{"formula": "defect chalcopyrite HgGa2S4", "xc": "r²SCAN", "electron band mass [m_0]": 0.22}
{"formula": "Cu1 Lu1 Se2", "sg": "Pnma", "xc": "r2SCAN+D4", "electron band mass [m_0]": 0.58}
{"formula": "As1 Li1 Mg4 Sb2", "sg": "R-3m", "xc": "r²SCAN", "electron band mass [m_0]": 0.31}
{"formula": "Ge1 Sr2", "sg": "Fm-3m", "xc": "r2SCAN+rVV10", "electron band mass [m_0]": 0.65}